Ac2Sn3 [P-1] | r2SCAN meta-GGA | net moment: 0.00 μB/atom
Mo12Gd7TlO48 [Cm, no. 8] | r2SCAN meta-GGA (remark: the magnetic order is undecided) | net moment: 0.10 μB/atom
Ba15SrTi24O64 [Cm] | r2SCAN meta-GGA | net moment: 0.00 μB/atom
InMg9 [P-6m2, no. 187] | r2SCAN meta-GGA | net moment: 0.00 μB/atom